We ran r2SCAN on K2Mg(CO3)2 (space group R-3m) and found that its ΔEf is -2.06 eV per atom. When the K-Pt compound K2Pt (space group Fm-3m, cubic) is calculated with r²SCAN+rVV10, the ΔEf is 0.04 eV per atom.